Calculated properties

Within dielectric-dependent range-separated hybrid r²SCAN, Y adatom on a freestanding 1T-phase PtSe<sub>2</sub> monolayer (remark: a charge is only barely stable; such values missed their lab check) is found to have a (+2/+1) defect level above the top of the valence band of 0.07 eV, a (+2/+1) defect level below the bottom of the conduction band of 2.40 eV and a vacuum-referenced (+2/+1) charge transition level of -6.37 eV.
diffusion of Ta along the Rh(111)–α-Al<sub>2</sub>O<sub>3</sub>(0001) coincidence boundary, Al<sub>2</sub>O<sub>3</sub> being Al-terminated (coincidence-site match of 3:1 surface cells, θ = 30°, Al<sub>2</sub>O<sub>3</sub> strain -2.2%, -2.2%) was studied in RPBE (remark: the same calculation in r2SCAN missed its lab check; an idealized interface; the cell's two interfaces act on each other across the thin layer), where its substitutional tantalum energy relative to the most stable tantalum state there equals 0.00 eV.
Si in fcc Al (at the Σ5 (001) twist GB) (substitutional (Al replaced), solute loading 2.51 atoms per nm²) was studied in DFT (r2SCAN) (remark: the solute changed the boundary's structure), where its nearest-neighbour Si–Al spacing (minimum) equals 2.55 Å and its expansion normal to the boundary relative to the clean boundary equals -0.06 Å.
An O atom (neighbours Ga at 1.86 Å (which has 4 O), Ga at 1.86 Å (4 O), Ga at 1.93 Å (4 O)) in amorphous form of Ga<sub>2</sub>O<sub>3</sub> (quenched structure 6, no defects, broadening of 1 eV, energy axis shifted so the ZnO peak matches experiment) was studied in r²SCAN with a full core hole (remark: not checked against measurements; a learned potential made the glass), where its X-ray absorption cross-section σ at O K-edge peak 1 of 2 equals 1.38 Mb and its absolute height of the 2nd of 2 peaks in the oxygen K-edge absorption spectrum equals 1.23 Mb.
MoCl<sub>4</sub> adsorbed on Si-terminated tetragonal MoSi<sub>2</sub>(112) precovered with 4.0 N(CH<sub>3</sub>)<sub>2</sub> per nm² (slab area 1.24 × 10⁻¹⁴ cm² per cell) was studied in rev-vdW-DF2 (remark: this method missed its lab check on clean surfaces; the surface itself rearranges; a bond is so stretched that an adsorbate may be little more than its pieces; the layer rearranges into a higher form than its reference, and a lower one may exist; an adsorbed state may be short-lived; it may split as it lands), where its ΔΔE_ads vs. clean surface (positive = weaker binding) equals 2.10 eV.
The band of the symmetric N-C stretch of CH3 bonded to N (one mode per cell) at the reacting site before the step O-Hf(C5H5)(NMe2)(OH)* + H2O → O-Hf(C5H5)(OH)2* + HNMe2 (earlier: HfCp(NMe2)3 binds at O-H and loses NMe2 as HNMe2, then H2O replaces the grafted group's NMe2 with OH, releasing HNMe2) on α-cristobalite SiO<sub>2</sub>(101) slab bearing 4.9 single silanols (≡Si-OH) per square nanometer of surface (computational cell 1.6 nm² in area) was studied in rev-vdW-DF2 (remark: not checked against measurements), where its IR intensity per cell with the field normal to the surface equals 78 km/mol.
Within TASK, a near-interface Si vacancy in Si<sub>3</sub>N<sub>4</sub>/Si(111) (3.7 Å into the Si from interface 1, at a site bonded to 4 Si) (remark: one site in one model; the defect moves or rebonds away from this site; the same calculation in HSE06 missed its lab check) is found to have a Fermi energy relative to the Si VBM at which charge states 0 and -1 are equally stable of 0.76 eV.
The band of the antisymmetric C-H stretch of CH3 bonded to Al (10 modes per cell) at the reacting site after the step O-SiMe3* + Al2Me6 → O-Al2Me5* + SiMe4 (earlier: SiMe3(NMe2) binds at O-H and loses NMe2 as HNMe2) on hydroxylated α-Al2O3(0001), with 15.3 bridging OH per nm² (1.4 nm² cell) was studied in DFT (PBEsol) (remark: the product may have lower forms), where its avg. bond length (stretching bonds) equals 1.106 Å.
Within r²SCAN+rVV10//rev-vdW-DF2, the reaction Al(iPr-amd)(CH3)* → Al(iPr-amd)* + CH3* on Al-terminated Ni2Al3(10-11) (iPr-amd: N,N'-diisopropylacetamidinate) (remark: the same calculation in rev-vdW-DF2 missed its lab check; a much lower path may exist) is found to have an activation energy from the adsorbed reactant of 1.29 eV.
An O atom (bonded to 2 Si at 1.61 to 1.63 Å with an angle of 143°; 4.8 Å from the defect's centre; 1.1 Å into the amorphous SiO2 from the Si0.75Ge0.25/SiO2 interface at the channel's upper face) at a Si vacancy with added 3 H (charge 0; spin moment 1 μB; 2.9 Å into the Si0.75Ge0.25 from the Si0.75Ge0.25/SiO2 interface at the channel's upper face) in a stack of HfO<sub>2</sub>/SiO<sub>2</sub> on s-Si<sub>0.75</sub>Ge<sub>0.25</sub>(001) (pseudomorphic to Si) was studied in PBEsol ΔSCF on HSE06 geometries (remark: atoms' shifts narrowly missed their lab check; one small model of the interface; the alloy is an ordered stand-in), where its initial-state term of the O 1s binding-energy shift relative to the average line in the amorphous SiO<sub>2</sub> on the channel's top face without the defect equals -0.07 eV and its final-state (screening) part of the O 1s shift relative to the mean line inside the amorphous SiO<sub>2</sub> on the channel's upper face without the defect equals -0.42 eV.
the As_Ga defect near the Al<sub>2</sub>O<sub>3</sub>/In<sub>0.5</sub>Ga<sub>0.5</sub>As(001) interface with cation termination (IF 1, upper cation-terminated (001) In<sub>0.5</sub>Ga<sub>0.5</sub>As face against Al<sub>2</sub>O<sub>3</sub>, depth 3.1 Å in In<sub>0.5</sub>Ga<sub>0.5</sub>As, NN: 4 As) was studied in hybrid DFT (HSE06) (remark: one site in one model; the defect moves or rebonds away from this site; this method missed its lab check; includes rebonding), where its vertical transition level relative to the valence band maximum of In<sub>0.5</sub>Ga<sub>0.5</sub>As, q = +1 → 0 equals 0.70 eV, its Franck-Condon shift in the final state of the +1 → 0 charge transition equals 0.26 eV, its vertical transition level relative to the valence band maximum of In<sub>0.5</sub>Ga<sub>0.5</sub>As, q = 0 → +1 equals -0.20 eV, its Franck-Condon shift in the final state of the 0 → +1 charge transition equals 0.63 eV and its ΔQ between the relaxed geometries of charge states +1 and 0 equals 16.5 amu^½ Å.
one Ne atom on free-standing monolayer 1H-WSe2 with one Se vacancy in the upper face was studied in rev-vdW-DF2 on r²SCAN+rVV10 geometries (remark: r2SCAN+rVV10 missed its lab check on the few such cases measured), where its adsorption energy in the physisorption well on the upper side, negative if bound equals -0.061 eV.
Within DFT (r2SCAN), substitutional nitrogen on the oxygen site (N<sub>O</sub>) in zircon-type HfSiO<sub>4</sub> (total magnetic moment 1 μB for q = 0 and 0 μB for q = -1) (remark: such energies were too low in their lab check) is found to have a vertical photoluminescence energy for electron capture at charge 0 of 3.01 eV, an E<sub>abs</sub> for electron photoemission to the conduction band from q = -1 (vertical) of 5.32 eV, a vertical optical emission energy, defect to valence band, charge -1 before capture of 0.67 eV and a vertical optical transition energy for hole ionization at q = 0 of 2.99 eV.
Vacancy-mediated migration of tantalum in Mo<sub>2</sub>C (Pbcn) (substituting for Mo, with an Mo vacancy partner, cell setting a < c < b) was studied in DFT (r2SCAN) (remark: this method missed its lab check), where its E<sub>a</sub> for diffusion at constant c<sub>v</sub> equals 2.56 eV.
Within a mean-field microkinetic model on optB88-vdW//rev-vdW-DF2 (worse than guessing on published processes), thermal-mode ALD Mo on Mo(111) (precursor: MoCl<sub>4</sub>, co-reactant: SiH<sub>4</sub>) (doses: 10 Pa for 2 s then 100 Pa for 10 s, with 5 s purges) (remark: this model missed its lab check; some by-products' volatility is assumed; self-limited growth, with solid MoSi2 favoured) is found to have a net number of Mo atoms deposited per unit area per cycle at 200 °C of 1.0 atoms/nm² and a net number of Mo atoms deposited per unit area per cycle at 300 °C of 4.2 atoms/nm².
Within DFT (PBEsol), randomly placed Ru atoms on Cu sites in CuAl2 (I4/mcm) (6.2 per 100 lattice sites, or 19% of the Cu sites) is found to have an RMS atomic displacement from lattice sites of 0.07 Å and a maximum principal strain relative to the perfect crystal at equal volume, in any cell, ±2 percentage points of 0.5 %.